DFT results

Compound	Space group	Case	Method	Remark	O donor level below the conduction band minimum (HSE06) [eV]	HSE06 energy separation between the deepest defect level and the nearest band edge [eV]
monoclinic strontium zirconium tungsten nitride (SrZrW2N6)	#15	nitrogen-site oxygen (O_{N})	a hydrogen-like model (on r2SCAN's band mass)	a hydrogen-like estimate	0.03	0.03